DFT results

Q: What does r2SCAN+rVV10 give for one H2O molecule on a substrate-free single-layer h-BN nanosheet with a triangular N-centered tetravacancy lined by 6 O atoms in place of the original rim atoms (at the equilibrium physisorption geometry)?
A: The COM distance from the sheet midplane is 1.79 Å, the in-plane separation between the molecular center of mass (COM) and the center of the defect is 0.36 Å, the angle between the line from the molecule's O to the mean of its H and the normal that points away from the sheet is 179 degrees, the net Bader charge on the molecule is -0.01 e, the shortest H(molecule)–O(sheet) distance is 2.18 Å and the longest O-H bond length in the molecule is 0.968 Å.

Task: estimate the r2SCAN+rVV10 result for one H2 molecule on a suspended pristine bilayer of hexagonal SiO2 (at the equilibrium physisorption geometry).
Answer: COM distance from the sheet midplane 4.19 Å, acute angle between the molecule's axis and the sheet's normal 35 degrees, net Bader charge on the molecule 0.00 e, shortest H(molecule)–O(sheet) distance 2.90 Å, shortest H(molecule)–Si(sheet) distance 3.59 Å and H-H bond length in the molecule 0.742 Å

Q: What does r2SCAN+rVV10 give for an individual O2 molecule on an unsupported graphene monolayer containing a single-ring six-vacancy cluster with 6 O_C substitutions on its rim (TS geometry for crossing the membrane)?
A: The COM distance from the sheet midplane is 0.39 Å, the in-plane separation between the molecular center of mass (COM) and the center of the defect is 0.00 Å, the acute angle between the molecule's axis and the sheet's normal is 0 degrees, the net Bader charge on the molecule is -0.01 e, the shortest distance from the molecule's O to the sheet's O is 2.84 Å and the O-O bond length in the molecule is 1.221 Å.